Formula  Symmetry  Theory  Maximum directional lattice thermal conductivity κ_lat at T = 300 K (BTE with HSE06 force constants) [W m⁻¹ K⁻¹]
cesium zinc scandium sulfide (CsZnScS₃)  Cmcm, No. 63  HSE06 hybrid DFT  3.57